Computed values

| formula | system | functional | e²qQ/h for ⁶⁹Ga [MHz] | spin-up minus spin-down electron count in the atom's Voronoi cell [electrons] |
|---|---|---|---|---|
| GaN (gallium nitride) | Hg at the Ga position, charge +1, spin 1, about Cs symmetry, nucleus: Ga with 4 N at 1.93 to 1.97 Å, 1.97 Å from the atom with the most spin | PBEsol on HSE06 geometries | 10.3 | 0.002 |